Calculated properties

When Mg2SnS4 (Pnma) is calculated with PBE0, the electronic band gap at the PBE0 level is 3.94 eV. When it is measured, the band gap is 2.05 eV (orthorhombic, approximate).

When Zn2FeTi2AsP6O24 (R3) is calculated with PBE0, the electronic band gap at the PBE0 level is 3.91 eV.